| crystal | symmetry | case | method | remark | result |
|---|---|---|---|---|---|
| NaHF2 | R-3m | - | DFT-r2SCAN | - | static dielectric constant 5 |
| HgBeS₂ | I4̄2d, no. 122 | at 300 K | DFT-r2SCAN | - | cubic forces at classical thermal displacements percent of harmonic 20; four phonon percent of heat carrying phonons scattering 24; tunnelling percent of conductivity 9 |
| RhF3 | R-3c | electrons | HSE06+SOC | - | highest power factor over relaxation time (300 K) 33 ×10¹⁰ W/(m K² s); highest power factor over relaxation time (600 K) 62 ×10¹⁰ W/(m K² s); highest power factor over relaxation time (900 K) 76 ×10¹⁰ W/(m K² s) |
| YAgW₂O₈ | C2/m, no. 12 | free holes | r2SCAN+SOC | - | Seebeck coefficient at 300 K (doping 1e+18 per cm³) 695 μV/K; Seebeck coefficient at 300 K (doping 1e+19 per cm³) 497 μV/K; Seebeck coefficient at 300 K (doping 1e+20 per cm³) 299 μV/K; Seebeck coefficient at 300 K (doping 1e+21 per cm³) 103 μV/K |
| Ca5P3F | P63/mcm | - | r2SCAN+SOC | - | undoped conductivity over relaxation time (a, 600 K) 0.00032 ×10¹⁸ per Ω m s; undoped conductivity over relaxation time (a, 900 K) 0.014 ×10¹⁸ per Ω m s; undoped conductivity over relaxation time (c, 600 K) 0.00086 ×10¹⁸ per Ω m s; undoped conductivity over relaxation time (c, 900 K) 0.037 ×10¹⁸ per Ω m s |
| CuMgRhF₆ | P4₂nm, no. 102 | - | DFT-r2SCAN | - | electronic permittivity 9.02; ionic permittivity 5.22; refractive index 3.00; birefringence 0.728; reflectance below the gap 0.250; electronic polarisability 18.5 Å³ per formula unit |
| LiLuW2O8 | P2/c | at 600 K | DFT-r2SCAN | - | lattice thermal conductivity (a) 1.9 W/(m K); lattice thermal conductivity (b) 1.2 W/(m K); lattice thermal conductivity (c) 1.6 W/(m K) |
| BaCu(SeO₃)₂ | Pmn2₁, no. 31 | - | DFT-r2SCAN | without LO-TO splitting | highest zone-center phonon frequency 837 cm-1 |
| Y₃ONS₂ | C2/m, no. 12 | at 600 K | DFT-r2SCAN | - | frequency below which heat is carried (50%) 65 cm-1; frequency below which heat is carried (90%) 167 cm-1 |
| SrZnSbF | P4/nmm, no. 129 | - | DFT-r2SCAN | - | mean on site force constant (Sr) 80 N/m; mean on site force constant (Zn) 61 N/m; mean on site force constant (Sb) 104 N/m; mean on site force constant (F) 62 N/m |
| Rb₃P₆N₁₁ | P4₁32, no. 213 | - | DFT-r2SCAN | - | mean linear thermal expansion at 300 K 6.1 ppm/K; mean linear thermal expansion from 300 to 1000 K 7.4 ppm/K; fully quasi harmonic thermal expansion at 300 K 6.3 ppm/K; mean Gruneisen parameter at 300 K 0.72; thermal pressure at 300 K 1.2 MPa/K; zero point swelling 0.75 % of volume |
| MgZnS₂ | I4̄2d, no. 122 | - | DFT-HSE06 | - | electronic permittivity 4.35; refractive index 2.09; birefringence 0.013; reflectance below the gap 0.124; electronic polarisability 10.6 Å³ per formula unit |
| Li₆CuB₄O₁₀ | P1̄, no. 2 | at 600 K | DFT-r2SCAN | - | frequency below which heat is carried (50%) 73 cm-1; frequency below which heat is carried (90%) 340 cm-1 |
| Au2TeS | Cm | - | r2SCAN+SOC | The undoped crystal's own electrons and holes change the coefficient by 10 μV/K or more up to 10²⁰ per cm³ at 300 K, up to 10²¹ at 600 K and up to 10²¹ at 900 K, and the second set's often at heavier doping and lower temperature too. Those values, of which some even have their sign reversed, hang on the overlap, and on giving electrons and holes the same relaxation time. r2SCAN can close a real gap. HSE06 gives these bands no gap | undoped Seebeck coefficient (best conducting, 300 K) -8 μV/K; undoped Seebeck coefficient (best conducting, 600 K) -13 μV/K; undoped Seebeck coefficient (best conducting, 900 K) -18 μV/K; undoped Seebeck coefficient (second, 300 K) -17 μV/K; undoped Seebeck coefficient (second, 600 K) -27 μV/K; undoped Seebeck coefficient (second, 900 K) -31 μV/K |
| Ba5Bi2OTe | P4/mmm | - | r2SCAN+SOC | The undoped crystal's own electrons and holes change the coefficient by 10 μV/K or more up to 10¹⁸ per cm³ at 600 K and up to 10¹⁹ at 900 K, and the second set's often at heavier doping and lower temperature too. Those values hang on the gap, and on giving electrons and holes the same relaxation time. r2SCAN usually makes a gap too narrow. HSE06 gives these bands a gap of 0.39 eV | undoped carriers of each sign (300 K) 3.1e+16 per cm³; undoped carriers of each sign (600 K) 1.1e+18 per cm³; undoped carriers of each sign (900 K) 5.6e+18 per cm³ |
| Ag₂GeTe₂S | Cmc2₁, no. 36 | free holes | r2SCAN+SOC | The undoped crystal's own electrons and holes change the coefficient by 10 μV/K or more up to 10¹⁸ per cm³ at 300 K, up to 10¹⁹ at 600 K and up to 10²⁰ at 900 K, and the second set's often at heavier doping and lower temperature too. Those values, of which some even have their sign reversed, hang on the gap, and on giving electrons and holes the same relaxation time. r2SCAN usually makes a gap too narrow. HSE06 gives these bands a gap of 0.62 eV | Seebeck coefficient at 900 K (doping 1e+18 per cm³) -50 μV/K; Seebeck coefficient at 900 K (doping 1e+19 per cm³) 3 μV/K; Seebeck coefficient at 900 K (doping 1e+20 per cm³) 236 μV/K; Seebeck coefficient at 900 K (doping 1e+21 per cm³) 123 μV/K |